Computed values

crystal; space group; method; ε1 at 633 nm; ε2 at 633 nm
Sr2Au4Zn3In; P-4m2; DFT (r2SCAN); -14; 15